When the (10-10) surface of ZrTiMn4 (P-3m1) (4.1 Å film) is calculated with GGA-PBEsol (remark: doubtful), the surface energy is 2.80 J/m².